DFT results

According to DD-r2SCANH with spin-orbit coupling, Ta2O5 (space group Pmmn) has a bandgap difference (lowest direct − fundamental, DD-r2SCANH) of 0.63 eV.

According to DD-r2SCANH with spin-orbit coupling, Cs2SnTe2Se (space group C2/m, No. 12) has a bandgap difference (lowest direct − fundamental, DD-r2SCANH) of 0.00 eV.

According to DD-r2SCANH with spin-orbit coupling, K2ZrTeO6 (space group Fm-3m) has a bandgap difference (lowest direct − fundamental, DD-r2SCANH) of 0.04 eV.

At the DD-r2SCANH with spin-orbit coupling level, CdSiP2 chalcopyrite shows a bandgap difference (lowest direct − fundamental, DD-r2SCANH) of 0.00 eV.

At the DD-r2SCANH with spin-orbit coupling level, ScGa(BO3)2 (space group R-3, No. 148) shows a bandgap difference (lowest direct − fundamental, DD-r2SCANH) of 0.17 eV.

At the DD-r2SCANH with spin-orbit coupling level, rutile SnO2 (space group P42/mnm) shows a bandgap difference (lowest direct − fundamental, DD-r2SCANH) of 0.00 eV.

At the DD-r2SCANH with spin-orbit coupling level, scheelite-type BaWO4 (space group I41/a) shows a bandgap difference (lowest direct − fundamental, DD-r2SCANH) of 0.06 eV.

According to DD-r2SCANH with spin-orbit coupling, corundum-type Mg4Nb2O9 has a bandgap difference (lowest direct − fundamental, DD-r2SCANH) of 0.00 eV.

At the DD-r2SCANH with spin-orbit coupling level, Ga4GeSb2Te (space group I-4, No. 82) shows a bandgap difference (lowest direct − fundamental, DD-r2SCANH) of 0.00 eV.

According to DD-r2SCANH with spin-orbit coupling, Mg2ZnBN3 (space group P63/mmc, No. 194) has a bandgap difference (lowest direct − fundamental, DD-r2SCANH) of 0.00 eV.

According to DD-r2SCANH with spin-orbit coupling, CaHg2Se2S (space group Cmc21, No. 36) has a bandgap difference (lowest direct − fundamental, DD-r2SCANH) of 0.13 eV.

According to DD-r2SCANH with spin-orbit coupling, Ba2In2O5 (space group Ima2, No. 46) has a bandgap difference (lowest direct − fundamental, DD-r2SCANH) of 0.00 eV.